[GGA-PBE] monoclinic ordered Al0.5In0.5P0.5As0.5 in Pm: energy of mixing from In2PAs and Al2PAs in the Pmn21 structure = 14.33 meV/atom